With HISS, we obtain for a Si dangling bond with three Si back-bonds near the SiO2/Si0.75Ge0.25(001) interface, the Si0.75Ge0.25 strained to Si (0.8 Å into the Si0.75Ge0.25 from interface 2, total charge 0, reaction: Si• + H2O → Si-OH + H) (remark: one path at one site in one model; the bonds that change differ from those named; the released atom ends up bonded, not free; not checked against measurements) an apparent activation energy relative to the separated neutral dangling bond and gas-phase H2O of 1.17 eV and an energy of the reaction-path end point relative to the neutral dangling bond and H2O at infinite separation of 0.08 eV.